First-principles data

PET-OMat-S+D3(BJ) (machine-learned potential) gives Ba3ZnNi2O6 [C2] a modulus of rigidity (Hill average) of 24.98 GPa, an isotropic Young's modulus in the Voigt–Reuss–Hill (VRH) scheme of 68.21 GPa, a largest normal-mode wavenumber at the simulation cell's Brillouin-zone center of 605.6 cm-1, a ΔE_mix vs. P3121 BaZnO2 and P3121 BaNiO2 of 2.721 meV per atom, an isotropic Poisson ratio (VRH) of 0.365 and a polycrystalline P-wave velocity of 4.573 km s⁻¹.

DFT (PBEsol) predicts that a substitutional gold impurity at the palladium site (Au_Pd) (next to 6 Pd, 1 Pt and 5 Sb) in PtPd3Sb [C2/m] (1 out of 18) has a mean density of states in a window of roughly ±0.4 eV centred on EF of 0.652 states/eV per atom.

PET-OMat-S (machine-learned potential) predicts that the CaO2 (010) surface [Pna21] (t_film = 3.6 Å) has a surface energy σ of 0.86 J m-2.

HSE06 hybrid DFT gives the K3NiO2 (100) surface [P42/mnm] (t_film = 9.0 Å) an E_vac − E_VBM of 2.84 eV.